Crystal  Case  Method  Largest C–Ru–N bond angle [°]
gaseous Ru(CO)4(NCMe)⁺  doublet, cation of: (acetonitrile)tetracarbonylruthenium  ωB97X-D3(BJ)  169